C DB backed by three Si atoms near the 4H-SiC(11-20)/SiO₂ interface, interface 1, 0.9 Å inside the 4H-SiC by TASK (remark: one site in one model; the same calculation in HSE06 failed its lab check) => position of the 0/-1 charge transition level relative to the valence-band maximum of 4H-SiC 1.46 eV